First-principles data

formula, symmetry, functional, result
C₁₆H₂₄Mn₂N₂O₁₀, P1̄, r2SCAN+rVV10, largest magnetic moment from the spin density integrated over an atomic sphere 4.02 Bohr magnetons
Co₂PdZr₃, P4/mmm, r2SCAN, largest magnetic moment from the spin density integrated over an atomic sphere 1.57 Bohr magnetons
I₈MgMn₃, R3̄m, r2SCAN+U+rVV10, largest magnetic moment from the spin density integrated over an atomic sphere 4.63 Bohr magnetons
Zr3Mn4Ge4, Immm, r2SCAN, largest magnetic moment from the spin density integrated over an atomic sphere 3.29 Bohr magnetons; E(best non-AM order) − E(best AM order) -62 meV per magnetic atom
Ca₂Ir₃O₉, Im3̄, r2SCAN, largest magnetic moment from the spin density integrated over an atomic sphere 0.59 Bohr magnetons
F₆HgNa₂Ni, P2₁/c, r2SCAN+U, largest magnetic moment from the spin density integrated over an atomic sphere 1.74 Bohr magnetons; E(best non-AM order) − E(best AM order) -0.5 meV per magnetic atom
CrNiRu, P21/m, r2SCAN, largest magnetic moment from the spin density integrated over an atomic sphere 2.14 Bohr magnetons
CrPd₆V₂, Fmmm, r2SCAN, largest magnetic moment from the spin density integrated over an atomic sphere 3.05 Bohr magnetons
Ba₂LiO₆Pu, Fm3̄m, r2SCAN+U, largest magnetic moment from the spin density integrated over an atomic sphere 1.23 Bohr magnetons
GeMn₃Sc₂, Ama2, r2SCAN, largest magnetic moment from the spin density integrated over an atomic sphere 3.48 Bohr magnetons
Cs2Li2PaTe4, C2/m, r2SCAN+rVV10, largest magnetic moment from the spin density integrated over an atomic sphere 1.07 Bohr magnetons
Fe₂InZr₆, Immm, r2SCAN, largest magnetic moment from the spin density integrated over an atomic sphere 2.07 Bohr magnetons